Computed values

At the r²SCAN+rVV10 level, the etch step (*N)2(*NH)SiF + CH3F(g) → (*N)2SiF2 + *NH(CH3) (CH3F breaking the Si-N back bond (to *NH)) on β-Si₃N₄(0001) at surface densities of 6.0 F nm⁻² and 6.0 NH nm⁻² (1.50 nm² cell) shows a length of the new Si-F bond in the product of 1.60 Å and a length of the new N-C bond in the product of 1.49 Å.
According to r²SCAN+rVV10, the etch step (*O)3SiF + HF(g) + HF(g) → (*O)2SiF2 + *OH + HF(g) (HF breaking the Si-O back bond, with a second HF as the proton's relay) on α-cristobalite SiO2(101) with 4.9 F per nm² (1.63 nm² cell) has a length of the new Si-F bond in the product of 1.58 Å and a length of the new O-H bond in the product of 0.96 Å.
At the r²SCAN+rVV10 level, the etch step (*Ge)2(*SiH)SiF + HF(g) + H2O(g) → (*Ge)2SiF2 + *SiH2 + H2O(g) (HF breaking the Si-Si dimer bond, with H2O as the proton's relay; Ge in place of two of the site's Si neighbours) on H-terminated Si(100)-(2×1), one H per dimer atom (1.18 nm² cell) shows a length of the new Si-F bond in the product of 1.59 Å and a length of the new Si-H bond in the product of 1.48 Å.